First-principles data

Within r²SCAN, Cl on O's site in amorphous In-Ga-Zn oxide (In:Ga:Zn = 1:1:4) (at an O site originally bonded to Zn at 1.97 Å, Zn at 1.97 Å, In at 2.08 Å, In at 2.48 Å) (remark: a learned potential made the glass; not checked against measurements; one site in one model; includes a lasting rearrangement of the glass) is found to have an energy of the oxygen vacancy filling reaction with half a molecule of Cl2 (defect charge 0 unfilled and +1 filled, Fermi level at the conduction band minimum, negative if favoured) of -2.40 eV and an energy of the oxygen vacancy filling reaction with half a molecule of Cl2 (defect charge +2 unfilled and +1 filled, Fermi level at the conduction band minimum, negative if favoured) of -2.16 eV. Within HISS, Cl_O in amorphous In-Zn oxide (In:Zn = 2:1) (at an O site originally bonded to Zn at 1.87 Å, In at 2.04 Å, Zn at 2.05 Å) (remark: a learned potential made the glass; not checked against measurements; one site in one model) is found to have an energy of the oxygen vacancy filling reaction with half a molecule of Cl2 (defect charge 0 unfilled and +1 filled, Fermi level at the conduction band minimum, negative if favoured) of -1.66 eV and an energy of the oxygen vacancy filling reaction with half a molecule of Cl2 (defect charge +2 unfilled and +1 filled, Fermi level at the conduction band minimum, negative if favoured) of -3.33 eV. Within HISS, Cl_O in amorphous In-Ga-Zn-O (In:Ga:Zn = 1:3:6) (mean over sites) (remark: a learned potential made the glass; not checked against measurements) is found to have an energy of the oxygen vacancy filling reaction with half a molecule of Cl2 (defect charge 0 unfilled and +1 filled, Fermi level at the conduction band minimum, negative if favoured) of -1.73 eV and an energy of the oxygen vacancy filling reaction with half a molecule of Cl2 (defect charge +2 unfilled and +1 filled, Fermi level at the conduction band minimum, negative if favoured) of -2.86 eV. F on O's site in amorphous Ga-Zn oxide (Ga:Zn = 1:5) (at an O site originally bonded to Ga at 1.80 Å, Ga at 1.82 Å, Zn at 1.96 Å) was studied in r²SCAN (remark: a learned potential made the glass; not checked against measurements; one site in one model; a lower form of another sort isn't counted), where its energy of the oxygen vacancy filling reaction with half a molecule of F2 (defect charge 0 unfilled and +1 filled, Fermi level at the conduction band minimum, negative if favoured) equals -3.77 eV and its energy of the oxygen vacancy filling reaction with half a molecule of F2 (defect charge +2 unfilled and +1 filled, Fermi level at the conduction band minimum, negative if favoured) equals -4.75 eV. Within r²SCAN, substitutional F at the O site in low-density amorphous InGaZnO4 (ρ = 5.53 g/cm³) (at an O site originally bonded to Zn at 1.98 Å, In at 2.15 Å, In at 2.40 Å, In at 2.40 Å) (remark: a learned potential made the glass; not checked against measurements; one site in one model) is found to have an energy of the oxygen vacancy filling reaction with half a molecule of F2 (defect charge 0 unfilled and +1 filled, Fermi level at the conduction band minimum, negative if favoured) of -4.53 eV and an energy of the oxygen vacancy filling reaction with half a molecule of F2 (defect charge +2 unfilled and +1 filled, Fermi level at the conduction band minimum, negative if favoured) of -3.85 eV. Within HSE06, F_O in amorphous In-Ga-Zn-O (In:Ga:Zn = 3:2:1) (at an O site originally bonded to Ga at 1.85 Å, Ga at 1.97 Å, In at 2.25 Å, In at 2.63 Å) (remark: a learned potential made the glass; not checked against measurements; one site in one model) is found to have an energy of the oxygen vacancy filling reaction with half a molecule of F2 (defect charge 0 unfilled and +1 filled, Fermi level at the conduction band minimum, negative if favoured) of -4.15 eV and an energy of the oxygen vacancy filling reaction with half a molecule of F2 (defect charge +2 unfilled and +1 filled, Fermi level at the conduction band minimum, negative if favoured) of -3.91 eV. Cl_O in amorphous In-Ga-Zn-O (In:Ga:Zn = 1:1:2) (mean over sites) was studied in HISS (remark: a learned potential made the glass; not checked against measurements; the sites that gave a value needn't be typical), where its energy of the oxygen vacancy filling reaction with half a molecule of Cl2 (defect charge 0 unfilled and +1 filled, Fermi level at the conduction band minimum, negative if favoured) equals -1.52 eV. Cl_O in amorphous In-Ga-Zn-O (In:Ga:Zn = 3:1:1) (at an O site originally bonded to Ga at 1.87 Å, In at 2.18 Å, In at 2.25 Å, In at 2.30 Å) was studied in r²SCAN (remark: a learned potential made the glass; not checked against measurements; one site in one model), where its energy of the oxygen vacancy filling reaction with half a molecule of Cl2 (defect charge 0 unfilled and +1 filled, Fermi level at the conduction band minimum, negative if favoured) equals -1.72 eV and its energy of the oxygen vacancy filling reaction with half a molecule of Cl2 (defect charge +2 unfilled and +1 filled, Fermi level at the conduction band minimum, negative if favoured) equals -1.41 eV. F_O in amorphous Ga-Zn oxide (Ga:Zn = 5:1) (at an O site originally bonded to Ga at 1.79 Å, Ga at 1.88 Å, Ga at 1.91 Å) was studied in DD-PBE0 (remark: a learned potential made the glass; not checked against measurements; one site in one model), where its energy of the oxygen vacancy filling reaction with half a molecule of F2 (defect charge 0 unfilled and +1 filled, Fermi level at the conduction band minimum, negative if favoured) equals -1.71 eV. Within r²SCAN, F_O in amorphous In-Ga oxide (In:Ga = 2:1) (mean over sites) (remark: a learned potential made the glass; not checked against measurements; the sites that gave a value needn't be typical) is found to have an energy of the oxygen vacancy filling reaction with half a molecule of F2 (defect charge 0 unfilled and +1 filled, Fermi level at the conduction band minimum, negative if favoured) of -5.05 eV and an energy of the oxygen vacancy filling reaction with half a molecule of F2 (defect charge +2 unfilled and +1 filled, Fermi level at the conduction band minimum, negative if favoured) of -4.04 eV. N_O in amorphous In-Ga-Zn-O (In:Ga:Zn = 2:1:2) (at an O site originally bonded to Zn at 1.98 Å, In at 2.08 Å, In at 2.09 Å) was studied in r²SCAN (remark: a learned potential made the glass; not checked against measurements, and a related check on crystals missed; one site in one model), where its energy of the oxygen vacancy filling reaction with half a molecule of N2 (defect charge 0 unfilled and -1 filled, Fermi level at the conduction band minimum, negative if favoured) equals 0.77 eV and its energy of the oxygen vacancy filling reaction with half a molecule of N2 (defect charge +2 unfilled and -1 filled, Fermi level at the conduction band minimum, negative if favoured) equals 1.48 eV. F_O in amorphous In-Ga-Zn-O (In:Ga:Zn = 1:4:1) (at an O site originally bonded to Ga at 1.91 Å, Zn at 1.92 Å, In at 2.44 Å) was studied in HSE06 (remark: a learned potential made the glass; not checked against measurements; one site in one model), where its energy of the oxygen vacancy filling reaction with half a molecule of F2 (defect charge 0 unfilled and +1 filled, Fermi level at the conduction band minimum, negative if favoured) equals -4.64 eV and its energy of the oxygen vacancy filling reaction with half a molecule of F2 (defect charge +2 unfilled and +1 filled, Fermi level at the conduction band minimum, negative if favoured) equals -4.39 eV. F_O in a-In2O3 (at an O site originally bonded to In at 2.10 Å, In at 2.18 Å, In at 2.21 Å, In at 2.22 Å) was studied in r²SCAN (remark: a learned potential made the glass; not checked against measurements; one site in one model), where its energy of the oxygen vacancy filling reaction with half a molecule of F2 (defect charge +2 unfilled and +1 filled, Fermi level at the conduction band minimum, negative if favoured) equals -3.21 eV. N on O's site in amorphous In-Ga oxide (In:Ga = 1:2) (at an O site originally bonded to Ga at 1.90 Å, Ga at 1.90 Å, Ga at 1.97 Å, In at 2.54 Å) was studied in HSE06 (remark: a learned potential made the glass; not checked against measurements, and a related check on crystals missed; one site in one model), where its energy of the oxygen vacancy filling reaction with half a molecule of N2 (defect charge 0 unfilled and -1 filled, Fermi level at the conduction band minimum, negative if favoured) equals -1.67 eV and its energy of the oxygen vacancy filling reaction with half a molecule of N2 (defect charge +2 unfilled and -1 filled, Fermi level at the conduction band minimum, negative if favoured) equals -1.68 eV. N on O's site in amorphous In-Ga oxide (In:Ga = 1:5) (at an O site originally bonded to Ga at 1.85 Å, Ga at 1.90 Å, Ga at 1.91 Å) was studied in DD-PBE0 (remark: a learned potential made the glass; not checked against measurements, and a related check on crystals missed; one site in one model), where its energy of the oxygen vacancy filling reaction with half a molecule of N2 (defect charge 0 unfilled and -1 filled, Fermi level at the conduction band minimum, negative if favoured) equals -2.47 eV and its energy of the oxygen vacancy filling reaction with half a molecule of N2 (defect charge +2 unfilled and -1 filled, Fermi level at the conduction band minimum, negative if favoured) equals -4.01 eV. F_O in amorphous In-Zn oxide (In:Zn = 1:1) (at an O site originally bonded to Zn at 1.95 Å, In at 2.07 Å, Zn at 2.08 Å, In at 2.14 Å) was studied in DD-PBE0 (remark: a learned potential made the glass; not checked against measurements; one site in one model), where its energy of the oxygen vacancy filling reaction with half a molecule of F2 (defect charge 0 unfilled and +1 filled, Fermi level at the conduction band minimum, negative if favoured) equals -4.12 eV and its energy of the oxygen vacancy filling reaction with half a molecule of F2 (defect charge +2 unfilled and +1 filled, Fermi level at the conduction band minimum, negative if favoured) equals -4.84 eV. N_O in amorphous In-Ga-Zn-O (In:Ga:Zn = 4:1:1) (mean over sites) was studied in HISS (remark: a learned potential made the glass; not checked against measurements, and a related check on crystals missed; the sites that gave a value needn't be typical), where its energy of the oxygen vacancy filling reaction with half a molecule of N2 (defect charge +2 unfilled and -1 filled, Fermi level at the conduction band minimum, negative if favoured) equals 0.53 eV. Within r²SCAN, N_O in amorphous In-Zn oxide (In:Zn = 1:2) (at an O site originally bonded to Zn at 1.92 Å, Zn at 1.99 Å, Zn at 2.08 Å, In at 2.10 Å) (remark: a learned potential made the glass; not checked against measurements, and a related check on crystals missed; one site in one model) is found to have an energy of the oxygen vacancy filling reaction with half a molecule of N2 (defect charge 0 unfilled and -1 filled, Fermi level at the conduction band minimum, negative if favoured) of 1.18 eV and an energy of the oxygen vacancy filling reaction with half a molecule of N2 (defect charge +2 unfilled and -1 filled, Fermi level at the conduction band minimum, negative if favoured) of 1.96 eV. N_O in amorphous In-Ga-Zn-O (In:Ga:Zn = 5:1:6) (at an O site originally bonded to In at 2.14 Å, In at 2.20 Å, In at 2.21 Å) was studied in r²SCAN (remark: a learned potential made the glass; not checked against measurements, and a related check on crystals missed; one site in one model), where its energy of the oxygen vacancy filling reaction with half a molecule of N2 (defect charge 0 unfilled and -1 filled, Fermi level at the conduction band minimum, negative if favoured) equals 1.55 eV and its energy of the oxygen vacancy filling reaction with half a molecule of N2 (defect charge +2 unfilled and -1 filled, Fermi level at the conduction band minimum, negative if favoured) equals 2.31 eV. N_O in amorphous In-Ga-Zn-O (In:Ga:Zn = 4:2:3) (at an O site originally bonded to In at 2.07 Å, In at 2.10 Å, In at 2.17 Å) was studied in HISS (remark: a learned potential made the glass; not checked against measurements, and a related check on crystals missed; one site in one model), where its energy of the oxygen vacancy filling reaction with half a molecule of N2 (defect charge 0 unfilled and -1 filled, Fermi level at the conduction band minimum, negative if favoured) equals 1.10 eV and its energy of the oxygen vacancy filling reaction with half a molecule of N2 (defect charge +2 unfilled and -1 filled, Fermi level at the conduction band minimum, negative if favoured) equals 0.71 eV. Within DD-PBE0, N_O in amorphous In-Zn oxide (In:Zn = 1:3) (at an O site originally bonded to Zn at 1.97 Å, Zn at 1.99 Å, Zn at 2.06 Å, In at 2.22 Å) (remark: a learned potential made the glass; not checked against measurements, and a related check on crystals missed; one site in one model) is found to have an energy of the oxygen vacancy filling reaction with half a molecule of N2 (defect charge 0 unfilled and -1 filled, Fermi level at the conduction band minimum, negative if favoured) of -0.29 eV and an energy of the oxygen vacancy filling reaction with half a molecule of N2 (defect charge +2 unfilled and -1 filled, Fermi level at the conduction band minimum, negative if favoured) of -0.43 eV. N_O in amorphous In-Ga oxide (In:Ga = 1:1) (at an O site originally bonded to Ga at 1.84 Å, Ga at 1.86 Å, In at 2.08 Å) was studied in HISS (remark: a learned potential made the glass; not checked against measurements, and a related check on crystals missed; one site in one model), where its energy of the oxygen vacancy filling reaction with half a molecule of N2 (defect charge 0 unfilled and -1 filled, Fermi level at the conduction band minimum, negative if favoured) equals -0.12 eV and its energy of the oxygen vacancy filling reaction with half a molecule of N2 (defect charge +2 unfilled and -1 filled, Fermi level at the conduction band minimum, negative if favoured) equals 0.21 eV.